First-principles data

amorphous indium-gallium oxide (1:2 In:Ga), O atom (bonded to 2 In and 2 Ga; 2.22 Å from the defect) at an O vacancy (charge +2; the missing O was bonded to 2 In and 1 Ga; nearest metals Ga at 2.1 Å, In at 2.4 Å, In at 2.7 Å, Ga at 3.0 Å and Ga at 3.4 Å)
functional: r²SCAN
remark: not checked against measurements; a learned potential made the glass; without the cell's charged background, about 0.2 eV higher per unit of positive charge; with the core hole its sign may differ
initial-state O 1s binding energy relative to the average for oxygen in the defect-free film: 0.68 eV
ΔE$_B$(O 1s, initial state) with respect to the same site in the defect-free cell: 0.81 eV

amorphous Al$_2$O$_3$ with 7.2 OH/nm², Mo(CO)6 adsorbed on a full inhibitor layer of ethanethiol (bound by EtSH + OH* → C2H5S* + H2O; 4.5 per nm²), less one molecule per cell,, in-plane cell area 1.11 nm²
functional: r2SCAN+rVV10
remark: one patch of a glass that a learned potential made; the slab has a lower form
d(O_ads–H_surf), shortest: 2.21 Å
elevation of the precursor's Mo above the highest non-hydrogen atom of the undisturbed layer: 1.7 Å
Bader net charge of the adsorbate: -0.04 e

amorphous In-Ga oxide (In:Ga = 3:1), In atom (bonded to 5 O; 3.41 Å from the defect) at an O vacancy (charge +2; the missing O was bonded to 1 In and 2 Ga; nearest metals Ga at 2.1 Å, In at 2.3 Å, Ga at 2.8 Å, In at 3.4 Å and Ga at 3.4 Å)
functional: r²SCAN
remark: such values missed their lab check, which had only other elements; a learned potential made the glass; includes a lasting rearrangement of the glass
¹¹⁵In C_Q: -144 MHz
electric field gradient asymmetry parameter: 0.69

Si(100)-(2×1):Cl with one Cl per dimer Si atom, one impact of a neutral 35 eV Ar atom, incident along the normal, aimed at a point 0.1 Å from the middle of the widest gap between the top atoms, on a line that passes 1.90 Å from Si 1.2 Å below the top and 0.15 Å from Si 2.5 Å below the top, slab at 0 K, at the moment of the greatest force on the projectile
functional: RPBE on r2SCAN geometries
remark: not checked against measurements; one trajectory, not a mean
potential energy referenced to the undisturbed surface and a distant projectile: 18.80 eV

TaN(10$\bar{1}$1) surface reaction CH$_3$CH$_2$CH$_2$* → CH$_3$CHCH$_2$* + H* (ε phase, N-terminated slab)
functional: r2SCAN+rVV10//rev-vdW-DF2
remark: the same calculation in rev-vdW-DF2 missed its lab check
transition-state energy relative to the adsorbed reactant: 0.33 eV

an isolated pair of neutral Fe and Kr atoms, lowest electronic state found, positive if the Kr end is positive
functional: scalar-relativistic r2SCAN
μ at 2 Å separation: 3.67 D
μ at 2.2 Å separation: 3.40 D
μ at 2.4 Å separation: 3.01 D
μ at 2.6 Å separation: 2.54 D
μ at 2.8 Å separation: 2.05 D
μ at 3 Å separation: 1.59 D

zinc-blende GaAs (F-43m), H on As's site, charge -2, H relaxed off the site, like an interstitial beside a vacancy, no free-carrier scattering, 1e20 defects/cm³
functional: r2SCAN + T-matrix and Boltzmann transport
remark: this method missed its lab check on dopants that give free carriers; the defect's scattering is probably a little low; may not be converged in the phonon mesh; rough, as an atom is too loosely held to be harmonic
κ$_L$ (300 K, defect IFC perturbation only): 10.4 W/m·K

clean W(110), reaction Zr(NMe2)4 → Zr(NMe2)3* + NMe2* (Zr(NMe2)4 = tetrakis(dimethylamido)zirconium) at a full inhibitor layer of bis(dimethylamino)dimethylsilane (bound by SiMe2(NMe2)2 → SiC4H12N* + C2H6N*; 1.3 per nm²), cell footprint 1.48 nm², gas pressure set to 10 Pa
functional: transition-state theory on r2SCAN+rVV10
remark: not checked against measurements; a product has no bond to the surface, and might desorb; includes a rearrangement of the surface; the inhibitors move aside, over an unknown barrier; with estimated vibrations
log10(r$_{net}$ / s⁻¹) per site at 150 °C, competing reactions neglected: -18.4
log10(r$_{net}$ / s⁻¹) per site at 250 °C, competing reactions neglected: -16.2
log10(r$_{net}$ / s⁻¹) per site at 350 °C, competing reactions neglected: -14.7

amorphous SiO$_2$ with 4.1 OH/nm², reaction O-H* + HfCp(NMe2)3 → O-Hf(C5H5)(NMe2)2* + HNMe2 (HfCp(NMe2)3 = (cyclopentadienyl)tris(dimethylamido)hafnium) at a full inhibitor layer of trimethoxy(phenyl)silane (bound by SiPh(OMe)3 + H* → SiC8H11O2* + CH4O; 2.1 per nm²), in-plane cell area 1.45 nm²
functional: ωB97M-V//r2SCAN+rVV10
remark: not checked against measurements; an unconfirmed saddle; one patch of a glass that a learned potential made; the slab has a lower form
saddle-point energy relative to the isolated reactants: -0.28 eV
activation energy from the adsorbed state: 0.60 eV
ΔE‡ shift of the TS level by the inhibitor (inhibited − uninhibited, best site on each): 1.43 eV

gaseous ZnEt2(NH3)⁺, doublet, cation of: amminediethylzinc
functional: ωB97X-D3(BJ)
zero-point energy: 4.526 eV

low-density amorphous InGaZnO$_4$ (5.24 g/cm³), Ga atom (neighbours O at 1.83, 1.83, 1.86 and 1.88 Å; nearest metal Ga at 2.97 Å; 3.51 Å from the defect) at interstitial H (charge +1; as a hydroxyl; nearest metals In at 2.6 Å, Zn at 2.6 Å, Ga at 2.7 Å, In at 2.8 Å and Zn at 2.8 Å)
functional: HSE06 ΔSCF on r2SCAN geometries
remark: not checked against measurements; a learned potential made the glass; without the cell's charged background, about 0.2 eV higher per unit of positive charge
Ga 2p binding energy relative to the average for gallium in the defect-free film: 0.19 eV

amorphous indium-zinc oxide (1:3 In:Zn), Zn atom (with a share of the trapped electrons; neighbours O at 1.94 and 2.10 Å; nearest metal Zn at 2.40 Å; 4.4 Å from the defect) at an O vacancy holding one H (charge -1; as H on metal; the missing O was bonded to 2 In and 2 Zn; nearest metals Zn at 1.8 Å, In at 2.0 Å, In at 2.3 Å, Zn at 2.4 Å and Zn at 3.3 Å)
functional: r2SCAN ΔSCF
remark: not checked against measurements; a learned potential made the glass; it may ionize in a larger cell; metals trap two of the electrons, and in HSE06 such forms are almost never as stable as charge +1; without the cell's charged background, about 0.2 eV higher per unit of positive charge
Zn 2p binding energy relative to the average for zinc in the defect-free film: 0.23 eV

t-phase HfO$_2$ (P42/nmc) with 6.25% B (cation-site basis) and 1.56% compensating O vacancies (O-site basis), stress-free, Hf$_{30}$B$_2$O$_{63}$ SQS supercell, one configuration
functional: r²SCAN
remark: not checked against measurements; the tetragonal cell is distorted, and is tetragonal only on average
calculated band gap (counting any defect levels): 4.72 eV

amorphous HfO$_2$ with 6.7 OH/nm², reaction O-[C3H9Si]* + Hf(NMe2)4 → O-Hf(NMe2)3* + [C3H9Si]NMe2 (Hf(NMe2)4 = tetrakis(dimethylamido)hafnium) at a full inhibitor layer of (diethylamino)trimethylsilane (bound by SiMe3(NEt2) + H* → SiC3H9* + C4H11N; 2.5 per nm²), in-plane cell area 1.19 nm²
functional: r2SCAN+rVV10
remark: an unconfirmed saddle; one patch of a glass that a learned potential made; other bonds change too
Bader net atomic charge of the reacting O at the saddle point: -1.54 e
Bader net atomic charge of the reacting Si at the saddle point: 2.95 e
Bader net atomic charge of the reacting Hf at the saddle point: 2.47 e
Bader net atomic charge of the reacting N at the saddle point: -1.28 e

InMg (P4/mmm), structure optimized with r2SCAN
functional: HSE06 + Boltzmann transport with a constant mean free path
remark: not checked against measurements
Δρ$_⊥$/ρ$_0$ (orbital, averaged over three axes, Bλ = 100 T·nm): 1.2 %
Δρ$_⊥$/ρ$_0$ (orbital, averaged over three axes, Bλ = 1000 T·nm): 24 %
longitudinal orbital MR (three-axis average, field × mean free path = 100 T nm): 0.39 %
longitudinal orbital MR (three-axis average, field × mean free path = 1000 T nm): 5.7 %

Ag at the Σ7 (321)/[$\bar{1}$11] symmetric tilt GB in bcc Mo, one solute per 0.93 nm² of boundary area
functional: GGA-PBEsol
remark: only its sign in r2SCAN was checked against measurements
change in Griffith work of interfacial separation per solute atom (Rice-Wang, negative if embrittling), solute kept at the site where cleavage finds it: -0.62 eV